Simulation summary

Crystal & Symmetry & Case & Method & Remark & Result \\
\hline
HfSi2 & Cmcm & free-standing 1.89 nm thick (110) film, 32 atomic layers, both faces Si-terminated and cut 0.38 Å above the next Si layer & r²SCAN & - & relaxed d_1,2 (top layer = 1) 0.297 Å; relaxed d_2,3 (top layer = 1) 0.950 Å; relaxed d_3,4 (top layer = 1) 0.383 Å \\
tantalum nitride (TaN) & P-6m2, No. 187 & free-standing 1.3 nm thick (0001) film, 9 atomic layers, Ta-terminated on both sides, ordered O adlayer of 6.7 atoms/nm² on the top surface & r²SCAN & - & relaxed d_1,2 (top layer = 1) 1.478 Å; relaxed d_2,3 (top layer = 1) 1.422 Å; relaxed d_3,4 (top layer = 1) 1.450 Å \\
ScAl & Pm-3m, No. 221 & free-standing 1.07 nm thick (111) film, atomic layers: 11, termination: Al on both faces & r²SCAN & - & relaxed d_1,2 (top layer = 1) 0.784 Å; relaxed d_2,3 (top layer = 1) 0.898 Å; relaxed d_3,4 (top layer = 1) 1.109 Å \\
titanium (Ti) & P6$_3$/mmc, No. 194 & free-standing 1.16 nm thick (0001) film, thickness of 5 atomic planes & r²SCAN & magnetic here, unlike the bulk, perhaps spuriously & relaxed d_1,2 (top layer = 1) 2.197 Å; relaxed d_2,3 (top layer = 1) 2.378 Å; relaxed d_3,4 (top layer = 1) 2.378 Å \\
cobalt (Co) & P6$_3$/mmc, No. 194 & free-standing 0.79 nm thick (0001) film, 4 atomic layers thick, top surface covered by an ordered nitrogen overlayer at 9.6 atoms nm⁻² & GGA-PBEsol & - & relaxed d_1,2 (top layer = 1) 1.996 Å; relaxed d_2,3 (top layer = 1) 2.005 Å; relaxed d_3,4 (top layer = 1) 1.929 Å \\
molybdenum phosphide (MoP) & P-6m2, No. 187 & free-standing 3.02 nm thick (0001) film, 19 atomic layers, Mo-terminated on both sides, ordered F adlayer of 5.5 atoms/nm² on the top surface & r²SCAN & - & relaxed d_1,2 (top layer = 1) 1.407 Å; relaxed d_2,3 (top layer = 1) 1.673 Å; relaxed d_3,4 (top layer = 1) 1.581 Å \\
rhenium (Re) & P6$_3$/mmc, No. 194 & free-standing 3.11 nm thick (10-10) film, atomic layers: 26, termination: Re (both surfaces), as-cut outer layer spacing: 0.80 Å & r²SCAN & - & relaxed d_1,2 (top layer = 1) 0.669 Å; relaxed d_2,3 (top layer = 1) 1.588 Å; relaxed d_3,4 (top layer = 1) 0.784 Å \\
ditungsten nitride (W$_2$N) & I4$_1$/amd, No. 141 & free-standing 0.38 nm thick (101) film, 6 atomic layers thick, W termination on both surfaces, each cut 0.94 Å above the underlying N/W plane & r²SCAN & - & relaxed d_1,2 (top layer = 1) 0.686 Å; relaxed interlayer spacing d_2,3 (layers numbered from the top, negative as they have exchanged places) -0.292 Å; relaxed d_3,4 (top layer = 1) 1.488 Å \\
platinum (Pt) & Fm-3m, No. 225 & free-standing 0.68 nm thick (111) film, 3 atomic layers thick, top surface covered by an ordered hydrogen overlayer at 7.5 atoms nm⁻² & GGA-PBEsol & - & relaxed d_1,2 (top layer = 1) 2.307 Å; relaxed d_2,3 (top layer = 1) 2.285 Å \\